Crystal & Symmetry & System & Functional & Remark & Result \\
\hline
TaNb$_2$N$_3$ & R32 & (10-10) surface plane, 7.3 Å thick film & PET-MAD-S 1.6 (machine-learned potential) & - & surface energy σ 3.37 J/m² \\
Hf$_8$S$_{11}$ClSe$_4$ & P3m1 & - & r2SCAN+D3(BJ) & - & a-axis lattice constant 7.297 Å; lattice parameter c 11.97 Å \\
AuCu & P-6m2 & - & DFT (PBE) & - & a-axis lattice constant 2.859 Å; lattice parameter c 4.334 Å \\
orthorhombic CaH$_2$ & - & point defect Cu$_{Ca}$, 1 in every 8 substituted & DFT (PBE) & - & calculated largest energy gap near the Fermi level 1.215 eV; calculated ε(lowest unoccupied) − ε(highest occupied) 0.000 eV \\
Cd$_3$SSe$_2$ & Cm & neutral point defect V$_{Cd}$ (site 5 of 6), 24-atom supercell & DFT (PBEsol) & - & average nearest-neighbor outward relaxation at the defect site -0.221 Å; greatest distance moved by any host atom 0.262 Å \\
PtPdGeSi & Pmc2$_1$ & (0 1 0) surface plane, 6.2 Å thick film & DFT (PBE) & - & nearest-neighbor distance averaged over all atoms 2.396 Å; slab thickness between the outermost nuclei 4.792 Å; minimum distance between any two atoms 2.327 Å \\
NbS$_2$I$_2$ & - & point defect Te$_{I}$ in a sheet, 8.33% Te doping & DFT (PBEsol) & - & E$_{vac}$ − E$_{CBM}$ 4.99 eV \\
MoAlB MAB phase & - & (0 0 1) surface plane, 7.7 Å thick film & DFT (PBE) & - & E$_{vac}$ − E$_F$ 4.40 eV \\
orthorhombic Cu2GeSe3 & Imm2 & (010) surface, 17.8 Å film & r2SCAN meta-GGA & - & E$_{vac}$ − E$_F$ 4.92 eV \\
Pd$_3$Cu$_3$In$_2$ & Pmm2 & point defect Au$_{Cu}$ (site 3 of 3), 16.7% Au doping & r2SCAN+rVV10 & - & density of states within about 0.4 eV of the Fermi energy 0.306 states/eV per atom \\
CrSiTe$_3$ & - & two-dimensional crystal & DFT (PBE) & - & ionisation energy 5.00 eV \\
MgZr$_3$ & Pm-3m & (1 1 1) surface plane, 10.2 Å thick film & EAM (force field) & - & surface energy σ 1.31 J/m² \\
TaNb$_2$Se$_6$ & C2/m & - & vdW-DF-cx & doubtful: it includes the strain energy of another functional's geometry & formation energy per atom -0.84 eV atom⁻¹ \\
In$_3$Ga$_2$Al$_3$P$_7$N & Cm & - & DFT (PBEsol) & - & formation energy per atom -0.33 eV atom⁻¹ \\
alpha-Sn & - & (1 1 0) surface plane, H-terminated 4.7 Å slab & r2SCAN+rVV10 & - & E$_{vac}$ − E$_{CBM}$ 3.60 eV \\
BSbO$_4$ & I4$_1$/amd & (1 1 0) surface plane, 8.9 Å thick film & DFT-LDA & - & ionisation energy 8.39 eV \\